formula & symmetry & case & experiment & functional & remark & result \\
\hline
tetragonal TaNiAl2 & I4/mmm & 3 GPa & - & optB88-vdW & - & N(E) within ~0.2 eV of E_F 0.842 states/eV per atom; average Fermi velocity 2.628 10⁵ m/s \\
orthorhombic HfNbTi2O8 & Cmm2 & - & - & MACE-MPA-0 (machine-learned potential) & - & lowest q = 0 optical phonon frequency ν_opt (minus sign if imaginary) 70.75 1/cm \\
hexagonal AlBN2 & P-6m2 & 4 GPa & - & PBE+D3(BJ) & - & lowest q = 0 optical phonon frequency ν_opt (minus sign if imaginary) -182.3 1/cm; relative permittivity ε_r (electronic contribution, averaged over directions) 5.187 \\
CoPt2Ni & Pmmm & +3% biaxial strain in the (100) plane & - & PBEsol & - & longest Ni bond length in the first coordination shell 2.748 Å; (100) out-of-plane strain -1.725 % \\
tetragonal barium titanate & - & under biaxial strain of +0.5% in the (001) plane & unstrained BaTiO3 (P4mm): smallest direct gap = 3.05 eV (298 K, optical absorption) & HSE06 & - & theoretical smallest valence-to-conduction band gap at the same k-point 3.510 eV \\
rock-salt yttrium arsenide & - & - & - & WC & - & N(E) within ~0.2 eV of E_F 0.116 states/eV per atom \\
monoclinic Ba4Co2P3Cl3 & C2/m & - & - & PBEsol & - & formation energy per atom -1.1 eV/atom \\
cubic CaIn2 & Fd-3m & - & - & PET-OMat-S (machine-learned potential) & - & formation energy per atom -0.4 eV/atom \\
hexagonal MoTiS4 & P-6m2 & - & - & r²SCAN & doubtful: it includes the strain energy of another functional's geometry & formation energy per atom -1.1 eV/atom \\
tetragonal MgHgS2 & P-4m2 & under biaxial strain of -3.6% in the (001) plane & - & GW (G0W0@PBE) & - & theoretical bandgap energy 2.0 eV \\
trigonal SnSiC2 & P3m1 & - & - & PBEsol & - & aggregate shear-wave velocity V_S 4.643 km s⁻¹; θ_D from elastic constants 649.9 K \\
tetragonal ZnLa4HgSe8 & I-4 & - & - & PBE & - & volume 32 Å³ per atom \\